Simulation summary

clean Ge(001)-(2×1) apart from the reaction site, reaction AlCl2* → AlCl* + Cl* (decomposition of an adsorbed fragment; the group's Cl moves to a surface Ge atom that is bonded to its site, and its Al atom bonds to a surface Ge atom that is two bonds from its site) at neighbouring atoms of two dimers in one row (Ge-AlCl2 and Ge-Cl), periodic surface cell, 2.56 nm² by r2SCAN+rVV10 (remark: the surface rearranged as it relaxed) -> TS distance between the Cl and Ge atoms that become bonded 2.25 Å, TS distance between the Al and Ge atoms that become bonded 2.55 Å, TS bond length of the Al–Cl bond that is cleaved 3.31 Å, lower bound on the imaginary mode frequency at the first-order saddle point 60 cm^-1